Calculated properties

monoclinic ordered In0.5Ga0.5As0.25Sb0.75 [No. 6], tellurium atom occupying an antimony lattice site (site 3 of 3), 1 in 12 by SevenNet-l3i5 (machine-learned potential) -> substitution energy E_sub -0.36 eV
hexagonal intermetallic La5CuBi3 [No. 193], cobalt atom occupying a copper lattice site, 1 in 4 by r2SCAN+rVV10 (remark: doubtful: the cells may be in different spin or electronic states, so their differences needn't come from the stated change) -> substitution energy E_sub 0.18 eV
cubic intermetallic RhInBi [No. 216], iridium atom occupying a rhodium lattice site, 1 in 8 by PET-OMat-S (machine-learned potential) -> substitution energy E_sub 0.52 eV
La2IrPt3Si4 [P-4m2], Ga substituting for Pt (4-fold site), 1 in 12 by TM (remark: doubtful: it includes the strain energy of another functional's geometry) -> substitution energy E_sub 1.27 eV